Calculated properties

Formula & Space group & Theory & Remark & Energy of mixing from Mg2ScCd and Al2ScCd in the I4/mmm structure [meV/atom] \\
\hline
MgAlScCd & #139 & r2SCAN-L & doubtful: the cell and its end members may not have kept one structure & 29.05 \\